First-principles data

| Compound | Case | Theory | Remark | Result |
|---|---|---|---|---|
| α-cristobalite SiO2(101) with 4.9 single silanols per nm² | reaction O-Si(OEt)3* + H → O-Si(OEt)2(OCHMe)* + H2 (hydrogen abstraction by a radical; following O-H* + Si(OEt)4 → O-Si(OEt)3* + EtOH; the grafted Si is bonded to one O of the surface), 1.63 nm² cell | transition-state theory on HSE06-D3(BJ)//r2SCAN+rVV10 with a ωB97M-V cluster correction | not checked against measurements | lg(r/s⁻¹) per vacant site for reaction from the gas phase at 100 °C and 1 Torr 1.9; lg(r/s⁻¹) per vacant site for reaction from the gas phase at 200 °C and 1 Torr 2.7; lg(r/s⁻¹) per vacant site for reaction from the gas phase at 300 °C and 1 Torr 3.3; lg(r/s⁻¹) per vacant site for reaction from the gas phase at 400 °C and 1 Torr 3.7 |
| Si0.5Ge0.5(100)-(2×1) with its dimer atoms each bearing one H | etch step (*Si)2(*SiH)GeH + HCl(g) → (*Si)(*SiH)GeHCl + *SiH (HCl breaking the Ge-Si back bond), at a site where one Ge atom starts bonded to H at 1.54, Si at 2.40, Si at 2.41, Si at 2.44 Å, 1.22 nm² cell | transition-state theory on HSE06-D3(BJ)//r2SCAN+rVV10 | r2SCAN+rVV10 missed its lab check on barriers; a lower path may exist; one random arrangement of the alloy; other bonds change too | lg(r/s⁻¹) per free surface site at 25 °C, starting from the gas at a pressure of 1 Torr -26.2; lg(r/s⁻¹) per free surface site at 250 °C, starting from the gas at a pressure of 1 Torr -13.7; lg(r/s⁻¹) per free surface site at 600 °C, starting from the gas at a pressure of 1 Torr -7.0; log10 of the unimolecular rate constant in s⁻¹ at 25 °C, adsorbed state to transition state -20.7; log10 of the unimolecular rate constant in s⁻¹ at 250 °C, adsorbed state to transition state -6.8 |
| otherwise H-terminated Si(001)-(2×1) with nonrebonded SB steps | reaction Si2H6(g) → SiH3* + SiH3* (dissociative adsorption) at two neighbouring atoms of a step's edge (bare Si and bare Si), 4.73 nm² cell | transition-state theory on rev-vdW-DF2//r2SCAN+rVV10 | r2SCAN+rVV10 missed its lab check on barriers; a spin crossing wasn't calculated; its electronic state is in doubt | log rate (base 10, s⁻¹ per free site) with the gas at 1 Torr as the initial state, at 400 °C 0.3; log rate (base 10, s⁻¹ per free site) with the gas at 1 Torr as the initial state, at 600 °C 0.7; log rate (base 10, s⁻¹ per free site) with the gas at 1 Torr as the initial state, at 800 °C 1.0; log rate (base 10, s⁻¹ per free site) with the gas at 1 Torr as the initial state, at 1000 °C 1.2; log10 of the rate coefficient in s⁻¹ for crossing the barrier out of the adsorbed state at 400 °C 8.1; log10 of the rate coefficient in s⁻¹ for crossing the barrier out of the adsorbed state at 600 °C 9.0 |
| clean germanium (001) surface with a 2×1 reconstruction | reaction SiH2Cl2(g) → SiHCl2* + H* (dissociative adsorption) at the two atoms of one dimer (bare Ge and bare Ge), 2.56 nm² cell | transition-state theory on rev-vdW-DF2//r2SCAN+rVV10 | r2SCAN+rVV10 missed its lab check on barriers | log rate (base 10, s⁻¹ per free site) with the gas at 1 Torr as the initial state, at 300 °C -1.0; log rate (base 10, s⁻¹ per free site) with the gas at 1 Torr as the initial state, at 400 °C -0.7; log rate (base 10, s⁻¹ per free site) with the gas at 1 Torr as the initial state, at 500 °C -0.4; log10 of the rate coefficient in s⁻¹ for crossing the barrier out of the adsorbed state at 300 °C 6.6; log10 of the rate coefficient in s⁻¹ for crossing the barrier out of the adsorbed state at 400 °C 7.3; log10 of the rate coefficient in s⁻¹ for crossing the barrier out of the adsorbed state at 500 °C 7.9 |
| otherwise H-covered 4H-SiC(000-1) | reaction N2(g) → N2* (addition to dangling bonds; one N atom bonds to each site) at two neighbouring top atoms (bare C and bare C), 0.98 nm² cell | transition-state theory on r2SCAN+rVV10 | this method missed its lab check on barriers; a spin crossing wasn't calculated; its electronic state is in doubt | log rate (base 10, s⁻¹ per free site) with the gas at 1 Torr as the initial state, at 1100 °C 1.3; log rate (base 10, s⁻¹ per free site) with the gas at 1 Torr as the initial state, at 1350 °C 1.7; log rate (base 10, s⁻¹ per free site) with the gas at 1 Torr as the initial state, at 1600 °C 2.0 |
| bare anatase TiO2(101) | etch step NF3(g) → F (on 1 Ti) + F (on 2 Ti) + NF (on 1 O), which frees NOF (NF3 breaking its N-F bond), 1.16 nm² cell | transition-state theory on ωB97M-V//r2SCAN+rVV10 | not checked against measurements | lg(r/s⁻¹) per free surface site at 25 °C, starting from the gas at a pressure of 1 Torr -11.8; lg(r/s⁻¹) per free surface site at 250 °C, starting from the gas at a pressure of 1 Torr -6.0; lg(r/s⁻¹) per free surface site at 600 °C, starting from the gas at a pressure of 1 Torr -2.7; log10 of the unimolecular rate constant in s⁻¹ at 25 °C, adsorbed state to transition state -7.1; log10 of the unimolecular rate constant in s⁻¹ at 250 °C, adsorbed state to transition state 1.2; log10 of the unimolecular rate constant in s⁻¹ at 600 °C, adsorbed state to transition state 5.7 |